4H-silicon carbide (P6_3mc, no. 186), nickel replacing carbon, 4H polytype, quasi-cubic C site, charge q = 0, defect density 1 × 10²⁰ cm⁻³, orientation-averaged
functional: r2SCAN + T-matrix and Boltzmann transport
remark: this method missed its lab check
phonon thermal conductivity at 200 K: 179 W/mK
phonon thermal conductivity at 400 K: 95.4 W/mK
phonon thermal conductivity at 600 K: 69.8 W/mK

ZnInGaO4 (R3m), La on In's site, ordered model, neutral, 1e20 defects/cm³, averaged over directions
functional: r2SCAN + T-matrix and Boltzmann transport
remark: this method missed its lab check; the real, disordered material conducts heat much less well
phonon thermal conductivity at 200 K: 36.5 W/mK
phonon thermal conductivity at 400 K: 15.8 W/mK
phonon thermal conductivity at 600 K: 10.2 W/mK